Simulation summary

With DFT (PBEsol), we obtain for a 6-atom W cluster on monolayer WS2 (lowest form found, unreacted with the surface) (remark: the same calculation in r2SCAN+rVV10 missed its lab check; the intact adatom is only metastable; rests on an intact structure that is metastable against reacting with the surface) a dissociation energy for loss of one atom as an isolated adatom of 6.13 eV.